First-principles data

When CuGeLa [P63/mmc, no. 194] is calculated with DFT (r2SCAN), the lattice constant a is 4.306 Å, the lattice constant c is 8.220 Å, the density is 6.922 g/cm³ and the mean distance to the nearest neighbour is 2.732 Å.

When Co4Cu3Fe [Pmmm, no. 47] (biaxial ε_∥ = +2%, (100) plane) is calculated with DFT-PBEsol, the lattice constant a is 3.398 Å, the lattice constant b is 3.649 Å, the lattice constant c is 7.084 Å, the density is 9.116 g/cm³, the mean distance to the nearest neighbour is 2.451 Å and the shortest distance from Fe to its first shell of neighbours is 2.460 Å.

We ran DFT (r2SCAN) on C4Nb2TaW [R3m, no. 160] (R3m atomic arrangement with 20% mixed pairs) and found that its lattice constant a is 3.145 Å, its lattice constant c is 30.76 Å, its density is 11.32 g/cm³ and its mean distance to the nearest neighbour is 2.210 Å.

When a nanosheet of ReS3SeW (uniaxial strain of +2% parallel to the shortest primitive vector) is calculated with DFT (r2SCAN), the lattice constant a is 3.246 Å, the lattice constant b is 5.599 Å, the mean distance to the nearest neighbour is 2.407 Å, the height between the outermost atoms is 3.228 Å, the shortest distance from Re to its first shell of neighbours is 2.362 Å and the longest distance from Re to its first shell of neighbours is 2.537 Å.